DFT results

Formula & Symmetry & Case & Functional & Result \\
\hline
Be4HfN4 & R3m & - & hybrid DFT (HSE06) & theoretical band gap 2.67 eV \\
C14 Ir$_2$Mg & - & (10-12) surface plane & DFT (r2SCAN) & work function 4.53 eV \\